Simulation summary

amorphous In-Zn oxide (In:Zn = 1:3), In atom (with a share of the trapped electrons; neighbours O at 2.11, 2.18, 2.21 and 2.28 Å; nearest metal In at 3.02 Å; 1.96 Å from the defect) at an O vacancy (charge 0; the missing O was bonded to 3 In and 1 Zn; nearest metals In at 2.0 Å, In at 2.0 Å, In at 2.7 Å, Zn at 2.7 Å and Zn at 2.9 Å) by DFT-r2SCAN (remark: such values missed their lab check, which had only other elements; a learned potential made the glass; it may ionize in a larger cell) -> C_Q (e²qQ/h) of ¹¹⁵In 216 MHz, electric-field-gradient (EFG) asymmetry η 0.42
the product complex of the gas-phase ligand exchange WOCl4 + AlI3 → WOCl3I + AlClI2, singlet by PBE0-D3(BJ)//ωB97X-D3(BJ) (remark: not checked against measurements) -> enthalpy change from the free reactants at 298 K -84.4 kJ/mol
wurtzite-structure AlN with 25% of its cation sites occupied by Er, stress-free, one quasi-random Al36Er12N48 cell by r²SCAN+rVV10 (remark: this method missed its lab check) -> thickness-extensional coupling factor squared, k_t² 11.8 %
1T-HfS$_{2}$, W interstitial defect by DFT-HSE06 (remark: a lower state may be missing; not converged with the cell's size; spin-orbit coupling matters here, and is left out; a less sure level; less sure for a partly filled d or f shell; a charge may not be stable; this method missed its lab check) -> trap level E$_{t}$ − E$_{v}$ (+3/+4) 0.12 eV, trap depth E$_{c}$ − E$_{t}$ (+3/+4) 1.71 eV
Si (space group Fd-3m, #227), ordered substitutional alloy with Sn occupying 1/32 of the Si sites, neutral Si31Sn cell of symmetry I-43m, in shear on (111) along [11-2], other stresses relaxed by DFT-r2SCAN -> elastic strain energy per atom at a shear strain of 42% 365.0 meV per atom
the gas-phase dissociative ionization e⁻ + GaMe2(CH2SiMe3) → GaMe(CH2SiMe3) + CH3⁺ + 2 e⁻ by PBE0-D3(BJ)//ωB97X-D3(BJ) (remark: not checked against measurements) -> thermodynamic threshold (T = 0 K) 13.13 eV
TiO$_{2}$ (rutile), (110) film clamped to the lattice of RuO2, space group Cmm2, the ideal rutile cell's axes a ≤ b, single domain at 0 K and fixed strain by r²SCAN+rVV10 with PBEsol's Born charges and ε∞ (remark: this method missed its lab check; the cell is polar, so this may be a frozen ferroelectric's response; undoped rutile TiO2 comes out much too soft) -> mean static relative permittivity 120, out-of-plane static κ 172, static relative permittivity along the a axis 134, static κ along the b axis 134, static ε$_{r}$ along c 92.8
clean Cu(111), reaction [C4H9S]* + Ru(dmbd)(CO)3 → [C4H9S]Ru(dmbd)(CO)2* + CO (Ru(dmbd)(CO)3 = tricarbonyl(2,3-dimethylbutadiene)ruthenium) at a full inhibitor layer of butanethiol (bound by BuSH → C4H9S* + ½ H2; 6.1 per nm²), less one molecule per cell,, 1.48 nm² cell, gas at 10 Pa by transition-state theory on r²SCAN+rVV10 (remark: not checked against measurements; a higher saddle may lie on the way; a spectator ligand has slipped on or left its metal; with estimated vibrations) -> log10 of the forward prefactor in s⁻¹ at 250 °C, with the adsorbed state as the initial state 11.1, log10 of the rate constant from the adsorbed state in s⁻¹ at 250 °C -19.6
amorphous 1:3:2 indium-gallium-zinc oxide, H atom (neighbours Zn at 1.77 Å (which has 4 O); nearest O at 2.46 and 2.54 Å) with the most spin in its sphere at interstitial H (charge 0; as H on metal; nearest metals Zn at 1.8 Å, Ga at 2.4 Å, Ga at 2.6 Å, Ga at 3.1 Å and Ga at 3.3 Å) by HSE06 on r²SCAN geometries (remark: a learned potential made the glass; this form is never the stable one in HSE06) -> integrated s spin density within the atom's PAW sphere 0.303 electrons
amorphous 5:1:3 indium-gallium-zinc oxide, In atom (with a share of the trapped electrons; neighbours O at 2.15, 2.16, 2.35 and 2.35 Å; nearest metal Zn at 2.96 Å; 1.63 Å from the defect) at an O vacancy holding one H (charge -1; as H on metal; the missing O was bonded to 1 Ga and 2 Zn; nearest metals In at 1.6 Å, In at 1.8 Å, Zn at 1.9 Å, Zn at 3.5 Å and In at 3.6 Å) by r²SCAN ΔSCF (remark: not checked against measurements; a learned potential made the glass; it may ionize in a larger cell; metals trap two of the electrons, and in HSE06 such forms are almost never as stable as charge +1; without the cell's charged background, about 0.2 eV higher per unit of positive charge) -> In 3d BE shift vs. mean In BE of the defect-free film -0.41 eV
polar Pca2₁ phase of ZrO$_{2}$ with 25 cat.% Ce, stress-free, one quasi-random Zr24Ce8O64 cell, single domain, axis 1 the long one and 3 along the polarization as counted from fluorite by DFT-r2SCAN (remark: not checked against measurements; the polar phase is strongly distorted) -> elastic tensor component C$_{11}$ 296 GPa, elastic tensor component C$_{22}$ 380 GPa, elastic tensor component C$_{33}$ 382 GPa, elastic tensor component C$_{23}$ 143 GPa, elastic tensor component C$_{13}$ 111 GPa, elastic tensor component C$_{12}$ 126 GPa
atomic Mo adlayer on Si-terminated Mo$_{3}$Si(110), 1.35 nm² cell by optB88-vdW//rev-vdW-DF2 (remark: not checked against measurements; lies above a mixture of thinner and denser layers in rev-vdW-DF2) -> ΔE$_{f}$ per adsorbate at 3.0 nm^-2 vs. Mo(s), mean 0.83 eV, ΔE$_{f}$ per adsorbate at 5.9 nm^-2 vs. Mo(s), mean 0.69 eV, ΔE$_{f}$ per adsorbate at 8.9 nm^-2 vs. Mo(s), mean 0.68 eV, ΔE$_{f}$ per adsorbate at 10.3 nm^-2 vs. Mo(s), mean 0.64 eV, ΔE$_{f}$ per adsorbate at 11.8 nm^-2 vs. Mo(s), mean 0.60 eV, ΔE$_{f}$ per adsorbate at 13.3 nm^-2 vs. Mo(s), mean 0.57 eV
cubic Mo (space group Im-3m, #229), [1-10] step on the (110) surface, unreconstructed, one layer high, from the vicinal (3 3 -2) surface with terraces 4.7 Å wide, for the Mo atom with 9 neighbours within 3.25 Å by DFT-PBEsol -> outward displacement from the bulk position normal to the vicinal surface -0.14 Å, average bond length change relative to bulk -2.6 %, occupied d-band center relative to the Fermi level -2.42 eV
an extra B atom in amorphous Ru50Ta50, relaxed from the largest voids, mean over sites by DFT-r2SCAN (remark: this method missed its lab check; a learned potential made the glass; single hops understate the barrier to diffusion) -> lowest hopping barrier (single jump) 1.13 eV
InGaZnO$_{4}$ in a low-density amorphous state at 4.75 g/cm³, Ga atom (bonded to 4 O; 3.90 Å from the defect) at an O vacancy holding one H (charge -1; as H on metal; the missing O was bonded to 1 In and 2 Ga; nearest metals Ga at 1.6 Å, Ga at 1.8 Å, In at 2.3 Å, Zn at 3.2 Å and Zn at 3.2 Å) by HSE06 on r²SCAN geometries (remark: such values missed their lab check; a learned potential made the glass; metals trap two of the electrons, and in HSE06 such forms are almost never as stable as charge +1; the sign means little, as η is near 1) -> C_Q (e²qQ/h) of ⁷¹Ga 13.4 MHz
zinc-blende InSb, Cr atom occupying an In lattice site by DFT-HSE06 (remark: an unsure finite-size correction; spin-orbit coupling matters here, and is left out; less sure for a partly filled d or f shell; this method missed its lab check) -> trap level E$_{t}$ − E$_{v}$ (−1/0) 0.23 eV, trap depth E$_{c}$ − E$_{t}$ (−1/0) 0.13 eV; vs measured: InSb (zincblende, F-43m): defect level above the valence band 0.07 eV (for Cr, acceptor)
tetragonal (P42/nmc) HfO2 with La on 12.5% of the cation sites and compensating vacancies on 3.12% of the O sites, with the dopants clustered on neighbouring sites, stress-free, Hf28La4O62 cell by DFT-r2SCAN (remark: not checked against measurements; the tetragonal cell is distorted, and is tetragonal only on average) -> minimum pseudocubic lattice parameter 5.145 Å, length of the middle pseudocubic axis 5.169 Å, longest pseudocubic axis 5.231 Å
gas-phase dissociative electron attachment e⁻ + RhCp(CO)(PMe3) → Rh(CO)(PMe3) + Cp⁻ by ωB97M-V//ωB97X-D3(BJ) (remark: not checked against measurements) -> thermodynamic threshold (T = 0 K) 1.82 eV
planar-constrained layered hexagonal phase of AlN with indium occupying entire c-axis columns at a cation fraction of 25%, stress-free, Al36In12N48 cell by r²SCAN+rVV10 (remark: not checked against measurements) -> a lattice parameter 3.388 Å, lattice parameter c 4.427 Å
BuOH adsorbed on β-Si3N4(0001) with 6.0 NH2 and 6.0 NH per nm², coverage 0.67 per nm², intact by r²SCAN+rVV10 -> surface deformation energy 0.20 eV, adsorbate contribution to the deformation energy 0.08 eV, interaction energy of the deformed adsorbate and surface -0.99 eV, change in nonlocal dispersion energy on adsorption -0.28 eV
cubic BAs (space group F-43m, #216) by DFT-PBEsol -> unit-cell parameter a 4.767 Å; vs measured: a = 4.777 Å (cubic, 298 K)
H$_{2}$O adsorbate on the clean (110) face of rutile-structured TiO$_{2}$, coverage 0.87 per nm², intact by rev-vdW-DF2//r²SCAN+rVV10 (remark: depends on the slab's thickness) -> adsorption energy (negative if bound) -0.97 eV
amorphous Al$_{2}$O$_{3}$ with 7.2×10¹⁴ OH/cm², Mo(CO)6 adsorbed on a full inhibitor layer of pivalic acid (bound by tBuCOOH + OH* → C5H9O2* + H2O; 3.6 per nm²), 1.11 nm² cell, gas at 10 Pa by transition-state theory on r²SCAN+rVV10 (remark: not checked against measurements; one patch of a glass that a learned potential made; the slab has a lower form; with estimated vibrations) -> log10 of the equilibrium fractional coverage by the intact molecule at 250 °C, ignoring reactions -9.8
amorphous-phase Ga$_{2}$O$_{3}$, O atom (bonded to 3 Ga; 2.46 Å from the defect) at an O vacancy holding two H (charge 0; as two H on metals; the missing O was bonded to 3 Ga; nearest metals Ga at 1.7 Å, Ga at 1.9 Å, Ga at 2.1 Å, Ga at 2.9 Å and Ga at 3.2 Å) by HSE06 on r²SCAN geometries (remark: such values missed their lab check; a learned potential made the glass) -> oxygen-17 quadrupolar coupling C_Q 3.56 MHz